Simulation summary

| compound | symmetry | theory | remark | mean distance from the Ti site to its first shell of neighbours [Å] |
|---|---|---|---|---|
| Ti4Ge3C | No. 6 | DFT (PBE) | doubtful: the result may have an error that comes from the set-up or the analysis | 2.412 |